Compound & Case & Functional & Remark & Activation energy for permeation, from the gas phase to the top of the easiest path through the glass [eV] & Migration barrier from the lowest-energy site to the highest saddle point on the most favorable path through the glass [eV] \\
\hline
amorphous hydrogenated silicon carbonitride (a-SiCN:H) containing 39 at.% hydrogen (Si$_{36}$N$_{22}$C$_{28}$H$_{54}$ model) & one CO2 molecule, bottleneck ring of one model cell (12 Si, 5 C, 7 N), center-to-nearest-atom distance 1.79 Å in the undisturbed glass, minimum contact distance 1.99 Å (O···H) & rev-vdW-DF2 on r²SCAN+rVV10 geometries & not checked against measurements; the glass is a bond-switching model; for the intact gas, which may also react with the glass & 1.32 & 1.83 \\